DFT results

β-Si3N4(0001) with 6.0 NH2/nm² and 6.0 NH/nm², band of the Si-N stretch of NH2 bonded to Hf and Si (4 modes per cell) at the reacting site before the step N-HfCl(NH2)2* + NH3 → N-Hf(NH2)3* + HCl (earlier: HfCl4 binds at N-H and loses Cl as HCl, then NH3 replaces the grafted group's Cl with NH2, releasing HCl (twice)), cell covering 1.5 square nanometres; r2SCAN+rVV10 (remark: such values missed their lab check in r2SCAN+rVV10; less sure, as it couples to atoms that were held); intensity-weighted mean harmonic frequency 806 1/cm; harmonic wavenumber ν̃ of the deuterated analogue (D instead of H) 754 1/cm
low quartz (silicon dioxide), Al–Na defect pair (Al_Si–Na_i), charge +1, spin 1/2, about C1 symmetry, nucleus: O with 1 Si at 1.68 Å and 1 Al at 1.81 Å, with the most spin; hybrid DFT (HSE06) (remark: HSE06, which gave the structure, may spread the hole too far); a_iso(¹⁷O) -42.6 MHz; ¹⁷O anisotropic HFCC A_aniso (A∥ = A_iso + 2A_aniso) -101 MHz; ¹⁷O C_Q -10.1 MHz; asymmetry parameter of the electric-field-gradient (EFG) tensor 0.71; N↑ − N↓ in the atom's Voronoi cell 0.645 electrons; spin-up minus spin-down s occupation in the atom's PAW sphere 0.010 electrons
wurtzite aluminum nitride, Ge–vacancy defect pair (Ge_Al–V_N), charge -1, spin 1/2, about Cs symmetry, nucleus: N with 4 Al at 1.86 to 1.92 Å, 3.57 Å from the atom with the most spin, mean of 2 alike; PBEsol on HSE06 geometries (remark: this charge is never the stable one); isotropic ¹⁴N hfcc 21.8 MHz; dipolar hyperfine coupling T of ¹⁴N (A∥ = A_iso + 2T) 2.73 MHz; e²Qq/h (¹⁴N) 0.24 MHz; N↑ − N↓ in the atom's Voronoi cell 0.059 electrons
an O vacancy with added N near the interface of amorphous HfO2 on amorphous Al2O3, 0.1 Å into the amorphous Al2O3 from interface 1; HISS (remark: one site in one model; not checked against measurements); E_b(N) at constant q = 0 (vs. free N atom, E_b > 0 means bound) 6.63 eV
aqueous species Ba(OH)(H2O)7⁺, triangular dodecahedral, 2S+1 = 1; B3LYP-D4/C-PCM with no outer waters; length of the O–H bond to the most positive H atom 0.969 Å; ZPE correction 447.9 kJ mol⁻¹; coordination number of Ba 8
diamond cubic silicon, substitutional Cl (Cl_Si), charge 0, spin 1/2, about C1 symmetry, nucleus: Si with 4 Si at 2.35 to 2.36 Å, 6.82 Å from the atom with the most spin; DD-PBE0 on HSE06 geometries (remark: may be spin-contaminated); N↑ − N↓ in the atom's Voronoi cell 0.028 electrons
amorphous Si2N2O with 1.7 NH2, 3.4 OH and 3.4 NH per nm², reaction NH2* + MeOH → OMe* + NH3 (surface group's replacement), calculated in a cell of 1.18 square nanometers; r2SCAN+rVV10 (remark: not checked against measurements; its edge-sharing tetrahedra may be unusually reactive; one patch of a glass that a learned potential made); ΔE from infinitely separated reactants to infinitely separated products -0.38 eV; E(adsorbed products before desorption) − E(separated reactants) -0.72 eV; energy required to desorb the gaseous product 0.34 eV
glassy Ga2O3, O atom (bonded to 3 Ga; 2.90 Å from the defect) at an O vacancy (charge 0; the missing O was bonded to 3 Ga; nearest metals Ga at 1.4 Å, Ga at 1.7 Å, Ga at 2.5 Å, Ga at 3.3 Å and Ga at 3.4 Å); DFT (r2SCAN) (remark: such values missed their lab check; a learned potential made the glass); NQCC C_Q for ¹⁷O 5.49 MHz; EFG tensor asymmetry 0.53
SiH3Cl* → SiH3* + Cl* on Br-precovered, Si-terminated TaSi2(10-12) (7.9 Br/nm²), 1.53 nm² of surface per periodic cell; r2SCAN+rVV10//rev-vdW-DF2 (remark: not checked against measurements; the surface itself rearranges; an adsorbed state may be short-lived; the layer rearranges into a lower form than its reference; the layer has a lower arrangement that the search missed; may include a further rebuilding of the surface); reaction energy for separately adsorbed reactants and products 1.18 eV
a shorted capacitor of tetragonal (P4mm) KNbO3 (001) between Ni-ended NiAl(001) electrodes, 16 cation planes thick, ending in NbO2 below and KO above, CsCl-type NiAl strained to fit the film, abrupt single-domain model, polarized toward the top interface, at the interface that the polarization points away from; r2SCAN+rVV10 (remark: not checked against measurements); 2D density of Nb(film)···Al(electrode) close contacts 6.3 per nm²; closest Nb(film)···Al(electrode) contact 3.37 Å; average Nb(film)–Al(electrode) contact distance 3.37 Å
freestanding (112)-oriented tetragonal Hf0.5Zr0.5O2 (P42/nmc) thin film with a thickness of 8 cation layers, Miller indices referred to a 3.6 × 3.6 × 5.2 Å cell, alternating Hf and Zr planes, 1 O each replaced by 2 F per surface per 37 Å² cell; PBEsol on r2SCAN+rVV10 geometries (remark: not checked against measurements; it may have no barrier to the lower form; rough, as the bare film leaves this phase; only metastable); E(products) − E(reactants) per O replaced by 2 F when the clean slab reacts with HF and liberates H2O -2.552 eV
2-atom Al cluster on the hydroxylated m-HfO2 (-111) surface, with terminal and bridging OH coverages of 2.3 and 2.3 nm⁻², lowest-energy geometry found, no chemical reaction with the support; DFT (PBEsol) (remark: the same calculation in r2SCAN+rVV10 missed its lab check; rests on an intact structure that is metastable against reacting with the surface); average adatom–adatom binding energy per atom of the cluster, isolated-adatom reference (positive = attractive) 0.08 eV; energy cost of splitting off one atom as an isolated adatom 0.16 eV; E/atom above the bulk metal 1.42 eV; cohesive energy per atom of the adsorbed cluster, including its bonding to the surface, vs. free atoms (positive = bound) 2.39 eV